DFT results

r2SCAN on HSE06 geometries predicts that a pair made of Al on the Ga site and Cd on the Ga site in GaN (charge 0, spin 1/2, about Cs symmetry, nucleus: Ga with 4 N at 1.94 to 1.95 Å, 1.95 Å from the atom with the most spin) has an e²qQ/h for ⁶⁹Ga of 9.87 MHz and a spin density integrated over the atom's Voronoi cell of -0.003 electrons. rev-vdW-DF2 gives the activated complex for hydrogen diffusion into the (111) face of palladium (the most weakly bound atom of an adsorbed layer of 15.1 H atoms/nm² (9 per cell), with the others left on the surface, between its most stable site up to 2.15 Å deep and that 2.15 to 4.3 Å deep) a wavenumber ν̃ of the lower of two localised H modes across the path in a static lattice of 1411 cm⁻¹ and a higher of the two H vibrational frequencies perpendicular to the path (host atoms fixed) of 1414 cm⁻¹. HSE06 hybrid DFT gives Tc on the Ga site in ZnGaInO4 in P2/m (Ga and Zn ordered in rows, charge +1, spin 3/2, about Cs symmetry) a sum of Ga atomic spin populations of 0.04 electrons, a sum of In atomic spin populations of 0.01 electrons, a sum of O atomic spin populations of 0.60 electrons, a sum of Tc atomic spin populations of 2.33 electrons and a sum of Zn atomic spin populations of 0.02 electrons. HSE06 ΔSCF on r2SCAN geometries predicts that a pair made of a substitutional Pt dopant and a substitutional Sb dopant in Si (charge +1, atom: Sb with 3 Si at 2.50 to 2.56 Å and 1 Pt at 2.55 Å, part of the defect) (remark: such values missed their lab check, which had only other elements; one k-point can split like atoms by about 0.3 eV) has a Sb 3d BE shift referenced to the antimony-on-silicon defect with charge +1 of -0.54 eV. LC-ωPBE-D3(BJ)/SMD//B3LYP-D4 predicts that the aqueous cleavage of the Ge-O bond of Ge(OH)3-OSiH3 (a cluster model of SiGe's oxide) by acid hydrolysis with H3O⁺ (6 further explicit waters, etchant at 1 mol/L, an alternative to the lowest path found, associative path) (remark: this method missed its lab check; probably too high, as the hydronium must stay beside the bond) has a largest free energy barrier at 25 °C measured from the reactants or any preceding minimum of 53.2 kJ/mol. optB88-vdW//rev-vdW-DF2 predicts that the reaction Al(iPr-amd)(C2H5)* → Al(iPr-amd)* + C2H5* on Al/Cu-terminated θ-CuAl2(101) (iPr-amd: N,N'-diisopropylacetamidinate) (remark: this method puts whole depositions too far uphill) has a ΔEr (each adsorbed species calculated separately) of 0.38 eV. HSE06 + one-dimensional multiphonon theory predicts that S on the O site in ZrHfO4 in Pc (on the O site with 2 Hf + 2 Zr neighbours at a mean 2.19 Å, net spin 1 μB at charge +5 and 0 μB at charge +4, in a metastable form at charge +5) (remark: it has rearranged away from the named sites; one charge is never the lowest (negative U); an unsure charge correction; a lower structure may be missing; the host also self-traps holes; the repulsion is overstated; such values missed their lab check badly, and real capture can be far faster) has a direct NMP hole capture cross section, 300 K, charge state +4 of 1.7e-23 cm², a direct NMP hole capture cross section, 450 K, charge state +4 of 6e-22 cm², a hole trapping coefficient at 300 K via direct multiphonon emission, trap charge state +4 prior to capture of 1.2e-16 cm³/s and an Ea of the hole-capture cross-section σp(T) around 300 K (initial charge state q = +4) of 0.25 eV. HSE06 on r2SCAN+rVV10 geometries gives Hf0.25Zr0.75O2, tetragonal, S.G. P42/nmc, 3.12% of cation sites occupied by Ge (stress-free, one quasi-random Zr24Hf7GeO64 cell) (remark: not checked against measurements) a highest occupied state relative to that of the ferroelectric Pca2_1 phase (anion alignment) of -0.13 eV and a conduction-band-minimum shift from the polar Pca21 phase's value, anion-aligned of 0.20 eV. r2SCAN+rVV10 gives an O atom (bonded to C and Si, and to Ru of the surface; one of 2 alike) of intact adsorbed Si(nPr)(OMe)3 on clean Ru(0001) surface (coverage 0.63 per nm²) an internuclear distance of the oxygen-carbon bond of 1.45 Å, an internuclear distance of the oxygen-silicon bond of 1.66 Å, an adsorbate–substrate bond distance d(O–Ru) of 2.26 Å and a height z (z = 0 at the top heavy atom of the adsorbate-free surface) of 2.3 Å. r2SCAN+rVV10 gives polar orthorhombic (Pca21) Hf0.5Zr0.5O2 with Sc on 12.5% of the cation sites and compensating vacancies on 3.12% of the O sites ((111) film at 0% biaxial strain, one quasi-random Hf14Zr14Sc4O62 cell, uniform polarization reversal with oxygen crossing the cation planes, through Pbcm) a mean anion travel with respect to the cation sublattice of 0.781 Å and an effective charge of an anion over its travel of -2.02 e. HSE06 hybrid DFT gives Co on Al's site in wurtzite AlN in P63mc (charge -2, spin 1, about C1 symmetry, nucleus: N with 3 Al at 1.81 to 1.82 Å and 1 Co at 2.11 Å, 2.11 Å from the atom with the most spin) a ¹⁴N isotropic hyperfine coupling constant of 1.70 MHz, a dipolar hyperfine coupling T of ¹⁴N (A∥ = A_iso + 2T) of 0.62 MHz, a spin density integrated over the atom's Voronoi cell of 0.004 electrons, a s contribution to the site's PAW-sphere spin magnetisation of 0.001 electrons and an atomic p spin population ρp (PAW sphere) of 0.001 electrons. HSE06+D3(BJ) gives W_Hf near the a-HfO2/monolayer WSe2 interface (2.7 Å into the amorphous HfO2 from interface 1, at a site bonded to 7 O) (remark: one site in one model; one charge is only metastable; the glass itself may hold the carrier; includes a wider rearrangement of the stack; not converged with the cell's size; this method missed its lab check) a (-1/-2) charge transition level above the a-HfO2 VBM of 4.51 eV and a trap level (-1/-2) below EC of a-HfO2 of 1.04 eV. HSE06 hybrid DFT predicts that Mg on Si's site next to interstitial C in 4H-SiC in P63mc (4H polytype, charge +1, spin 1/2, on the quasi-cubic site of Si, about Cs symmetry, nucleus: Si with 4 C at 1.88 to 1.91 Å, 2.39 Å from the atom with the most spin) (remark: the isotropic part lacks core polarization) has a ²⁹Si a_iso of -59.4 MHz and an anisotropic ²⁹Si hyperfine constant b (A∥ = a + 2b) of -4.17 MHz. r2SCAN with semicore states gives an O atom (bonded to 2 In and 2 Zn at 1.94 to 2.24 Å) in amorphous In-Ga-Zn oxide (In:Ga:Zn = 2:1:2) (defect-free, quenched sample 7) (remark: such values missed their lab check; a learned potential made the glass) a NQCC C_Q for ¹⁷O of 2.16 MHz. r2SCAN meta-GGA gives Sb at the Σ19 (116)[1-10] symmetric tilt grain boundary in bcc Mo (most stable site, one solute atom per 0.61 nm²) a nearest Mo neighbour distance from the Sb solute of 2.71 Å, a Bader charge on the Sb solute atom of -0.45 e and a Sb solute Voronoi volume of 20.0 Å³. rev-vdW-DF2 + harmonic transition-state theory predicts that near-surface C out-diffusion in W(100) (1.2 C atoms/nm², from its most stable site up to 2.15 Å deep to that on the surface) (remark: this method missed its lab check) has a log₁₀(k/s⁻¹) at 200 °C of 6.4, a log₁₀(k/s⁻¹) at 300 °C of 7.6 and a log₁₀(k/s⁻¹) at 400 °C of 8.5. r2SCAN+rVV10 on rescaled PBEsol geometries predicts that adsorbed atomic H on the (111) surface of Ir in Fm-3m (unreconstructed, with the B step (close-packed, with a triangular microfacet), on the vicinal (332) surface with terraces 12.5 Å wide, one H per 8.1 Å of step, with H at the step, bonded to 2 Ir of the step's edge) (remark: not checked against measurements) has an energy relative to the most stable terrace site of -0.08 eV. r2SCAN+rVV10 gives a shorted capacitor of polar (Pca21) ZrO2 (111) between Ru(0001) electrodes (6 cation planes thick, hcp Ru strained to fit the film, abrupt single-domain model, polarization counted from cubic fluorite, with 1/2 O added for each outermost cation at its top interface, polarized away from the top interface) (remark: not checked against measurements) a top-contact Schottky barrier for electrons minus that of the stoichiometric contact of 0.49 eV. HSE06 on r2SCAN+rVV10 geometries predicts that La-doped polar orthorhombic ZrO2 (Pca2₁) with La on 6.25% of cation sites and charge-compensating vacancies on 1.56% of O sites (clamped to the polar phase's (001) plane at +1% biaxial strain, in its own lowest orientation, one quasi-random Zr30La2O63 cell) (remark: not checked against measurements) has an energy relative to the polar orthorhombic Pca2_1 film of -5.4 meV per formula unit. LDA on r2SCAN+rVV10 geometries predicts that a free-standing (001) slab of monoclinic (P21/c) ZrO2 with 6 cation layers (2×1 cell, bare, doped with 1 La for Zr and 1 interstitial H per 54 Å² cell, dopants in the outermost cation layer) (remark: the same calculation in r2SCAN+rVV10 missed its lab check) has a ΔE_seg referenced to the film's central layers (negative if exothermic) of -1.999 eV per La. HSE06 hybrid DFT predicts that H_i near the SiO2/Al0.25Ga0.75N interfaces (polar faces of Al0.25Ga0.75N) (1.0 Å into the amorphous SiO2 from interface 1, the metal face, (0001), of Al0.25Ga0.75N against SiO2, bonded to 1 O at charge +1, bonded to 1 Ga at charge -1) (remark: one site in one model; the H stays a proton, with its electrons on the stack's own atoms) has a total spin magnetization in charge state 0 of 1 μB, a distance from the H atom to its nearest bonded neighbor, O, in the 0 charge state of 1.049 Å, an IAO charge of the H atom, charge state 0 of 0.39 e and a Hirshfeld spin moment of the Ga atom carrying the most spin, charge state 0 of 0.55 μB. r2SCAN+rVV10 predicts that a polar Pca2_1 ZrO2(001) slab between the O faces of two IrO2(100) electrodes shorted together (8 cation planes thick, rutile IrO2 strained to fit the film, single domain, polarization counted from cubic fluorite, polarized from bottom to top, with one O moved from the film's outermost layer into the electrode at the bottom interface, one per 80 Å², neutral cell) (remark: not checked against measurements; an electrode reconstructed; the film didn't stay uniform, so its phase and any polarization are only the starting ones) has a relaxed d_min(vac–Zr) of 2.07 Å, a relaxed d_min(vac–O) of 2.04 Å, a relaxed d_min(vac–Ir) of 1.45 Å, a distance from the moved O to the nearest O (after relaxation) of 1.36 Å and a distance from the moved O to the nearest Ir after relaxation of 1.84 Å. RPBE gives Mo on Pt's site next to a vacancy of Pt in Pt in Fm-3m (in the lowest form on its migration path) (remark: the same calculation in PBEsol missed its lab check) a relaxation volume of -7.6 Å³. DD-RSH-CAM predicts that interstitial Cu in Al2SbAs in P-4m2 (an ordered alloy) (remark: a lower state may be missing; this method missed its lab check) has a q_max (stable charge states) of 1 e and a lowest stable charge state of 0.00 e.